Simulation summary

Within r2SCAN+rVV10, Rb2Al2Sb3 (space group C2/m) is found to have a √⟨u²⟩ per Cartesian component for Rb at 0 K of 0.055 Å, a √⟨u²⟩ per Cartesian component for Al at 0 K of 0.058 Å and a √⟨u²⟩ per Cartesian component for Sb at 0 K of 0.044 Å.